{"compound": "monoclinic Mo2STe3", "space_group": "C2/m", "method": "DFT-LDA", "remark": "doubtful: it includes the strain energy of another functional's geometry", "formation energy [eV/atom]": -0.5}